Calculated properties

Formula & Symmetry & Case & Theory & Remark & Result \\
\hline
a-InGaZnO (In:Ga:Zn = 4:1:1) & - & In atom (bonded to 6 O; 3.28 Å from the defect) at an O vacancy with one H 3.5 Å away (charge -1; as H on metal; the missing O was bonded to 2 In and 1 Ga; the metals nearest to the vacant site are In at 1.7 Å, In at 1.8 Å, In at 2.1 Å, In at 3.0 Å and In at 3.6 Å) & LAK on r2SCAN geometries & such values missed their lab check, which had only other elements; a learned potential made the glass; it may ionize in a larger cell; metals trap two of the electrons, and in HSE06 such forms are almost never as stable as charge +1; the sign means little, as η is near 1 & quadrupole coupling constant C_Q of ¹¹⁵In 215 MHz \\
thermal atomic layer deposition of ZrSi2 on Si-terminated ZrSi2(021) (cell setting c < a < b) using ZrF4 followed by SiH3Cl & - & doses: 10 Pa for 2 s then 100 Pa for 10 s, with 5 s purges & a mean-field microkinetic model on rev-vdW-DF2 (worse than guessing on published processes) & this model missed its lab check; some by-products' volatility is assumed; rests on which adsorbates are assumed to crowd each other & ALD window start temperature (temperature scan 50 to 400 °C) 325 °C; maximum deposition temperature within the ALD window, scanned from 50 to 400 °C 400 °C \\
a single Zr adatom at an A step (with a square microfacet) of Cu(111) & - & - & r2SCAN+rVV10 & this method missed its lab check on metal adatoms; the adatom is metastable, as it's lower once it enters or rearranges the surface & adsorption energy of the adatom attached to the step from the lower terrace, free-atom reference (negative = bound) -5.271 eV \\
the aqueous cleavage of the Si-Si bond of Si(OH)3-Si(SiH3)3 (a cluster model of silicon) by HF2⁻ & - & 3 further explicit waters, etchant at 1 mol/L, associative path & LC-ωPBE-D3(BJ)/SMD//B3LYP-D4 & this method missed its lab check & largest free energy barrier at 25 °C measured from the reactants or any preceding minimum 59.0 kJ/mol; base-10 logarithm of the per-bond Eyring rate in s⁻¹ at 25 °C and an etchant concentration of 1 mol L⁻¹ 2.5 \\
unsupported (001) nanosheet comprising 6 cationic layers of m-ZrO2 (P21/c) & - & 2 Al_Zr and 1 V_O in a bare 2×1 cell of 54 Å², dopants in the first subsurface cation layer & PBEsol on r2SCAN+rVV10 geometries & not checked against measurements & dissolution energy of α-Al₂O₃ in the host, with monoclinic ZrO2 expelled 0.726 eV per Al; change in vacuum-level discontinuity on dopant incorporation (surface near the dopants minus remote surface) 0.47 eV \\
the reaction AlH2(Cp)* → AlH2* + (Cp)* on Al-terminated NiAl(100) & - & - & harmonic transition-state theory on RPBE//rev-vdW-DF2 & an adsorbate's ring lies on the surface, and has nearly left its metal; the barrier may be far too high, as the top wasn't joined to the reactant; no saddle, as the path falls straight to the products & log10 k_fwd (s⁻¹) at 200 °C 9.0; log10 k_fwd (s⁻¹) at 300 °C 9.9; log10 k_fwd (s⁻¹) at 400 °C 10.5 \\
InGaZnO4 & P2/m & Si on Ga's site next to interstitial F, with its cations ordered, net spin 1 μB at charge +1 and 0 μB at charge 0, in a metastable form at charge 0 & HISS + one-dimensional multiphonon theory with HSE06 coupling & the same atoms are lower as another defect; one vibration describes it poorly; near or past the s-wave limit, so it only shows fast capture; such values missed their lab check badly, and real capture can be far faster & direct non-radiative multiphonon capture cross-section for holes at room temperature, defect initially in charge state 0 1.3e-14 cm² \\
the reactant complex of the gas-phase protolysis Rh(NH2)2Cl + NH3 → Rh(NH2)3 + HCl & - & singlet & r2SCAN-D4//ωB97X-D3(BJ) & not checked against measurements & H_rel (298 K, separated reactants as zero) -58.9 kJ/mol \\
aqueous-phase oxidation of the germanium–silicon bond in Ge(SiH3)3-SiH3 (a model cluster for SiGe) using H2O2 as the oxidant along with NH3 & - & extra explicit H2O: 3, etchant: 1 M and preassociated, oxidation: multistep & PBE0-D3(BJ)/SMD//B3LYP-D4 & this method missed its lab check; ωB97M-V's barriers for Ge and SiGe are far above those from measured etch rates & largest free energy barrier at 25 °C measured from the reactants or any preceding minimum 67.1 kJ/mol; log10 of the pseudo-first-order Eyring rate constant per bond in s⁻¹ at 25 °C and 1 mol/L preassociated etchant 1.0 \\
o-HfO2 & Pca21 & Ta_{Hf}–N_{O}, charge +1, spin 1/2, on the O site with 3 Hf at a mean 2.10 Å, about C1 symmetry, nucleus: Hf with 6 O at 2.03 to 2.24 Å and 1 N at 2.26 Å, 2.26 Å from the atom with the most spin & HSE & the electron may be partly the host's own & ∫(ρ↑ − ρ↓) dV over the atom's Voronoi cell -0.006 electrons; d-orbital spin population in the atom's PAW sphere -0.007 electrons \\
Si0.5Ge0.5(100)-p(2×2) (clean, asymmetric-dimer model) & - & surface Si atom (bonded to 2 Si and Ge, and to C of the adsorbate; 0.7 Å below the adsorbate-free surface's top heavy atom) beside reacted Mo(CO)6 (split into C5MoO5 (on Ge and Si) and CO (on Si)), areal coverage of 0.82 per square nanometer & r2SCAN ΔSCF on r2SCAN+rVV10 geometries & its lab check passed, but had no case like this; one random arrangement of the alloy; other products may be lower & Si 2p3/2 BE (vs. E_vac of the adsorbate-free surface, one-point calibration to experiment) 104.88 eV; Si 2p3/2 binding energy shift relative to the substrate peak 0.67 eV; Si 2p3/2 CLS in the initial-state approximation, relative to the substrate peak 0.39 eV; final-state component of the Si 2p3/2 CLS (referenced to the substrate line) 0.28 eV \\
gas-phase ligand exchange Ir(acac)3 + AlH3 → IrH(acac)2 + AlH2(acac) & - & acac: acetylacetonate & ωB97X-D3(BJ) & - & Δ‡S at 298 K and 1 bar (singlet PES, referenced to separated reactants) -153.7 J/(mol K); ZPE(TS) − ΣZPE(isolated reactants) for the singlet path 12.0 kJ/mol \\
hexagonal SiC & P63mc & interstitial copper at a (0001) single Shockley-type stacking fault, (4,2) in Zhdanov notation,, polytype 6H, Zhdanov numbers along the outward normal of the Si face, net charge +1 & PBEsol on r2SCAN geometries & not checked against measurements & segregation energy E_fault − E_far for the lowest site near the polar fault's middle, with E_far taken on the side where the guest's energy is lower -0.004 eV \\
formation of GeH3SiHF2 from GeH4 and SiF2 via gas-phase insertion & - & - & transition-state theory with Eckart tunneling on PBE0-D3(BJ)//ωB97X-D3(BJ) & the same calculation in ωB97M-V missed its lab check on rates; may be far slower at low pressure & log₁₀ of the rate coefficient in cm³ molecule⁻¹ s⁻¹ at 100 °C in the high-pressure limit -28.3; log₁₀ of the rate coefficient in cm³ molecule⁻¹ s⁻¹ at 200 °C in the high-pressure limit -25.0; log₁₀ of the rate coefficient in cm³ molecule⁻¹ s⁻¹ at 300 °C in the high-pressure limit -22.8; log₁₀ of the rate coefficient in cm³ molecule⁻¹ s⁻¹ at 400 °C in the high-pressure limit -21.2 \\
NbCl5* on Si-terminated NbSi2(10-12) precovered by CH3* at 6.5 nm⁻² & - & 1.53 nm² of surface per periodic cell & r2SCAN+rVV10//rev-vdW-DF2 & the same calculation in rev-vdW-DF2 missed its lab check on clean surfaces; the surface itself rearranges; includes a transfer of charge that depends on the cell, and is probably overstated; may include a further rebuilding of the surface & E_ad (negative = bound) -1.10 eV \\
In-Zn-O in the amorphous phase (In:Zn at. ratio 1:5) & - & Zn atom (bonded to 4 O; 3.04 Å from the defect) at interstitial H (charge -1; as H on metal; nearest metals In at 1.8 Å, Zn at 1.8 Å, Zn at 2.8 Å, Zn at 2.9 Å and Zn at 3.0 Å) & LAK on r2SCAN geometries & such values missed their lab check; a learned potential made the glass; usually not the lowest form at this charge & ⁶⁷Zn C_Q -26.0 MHz \\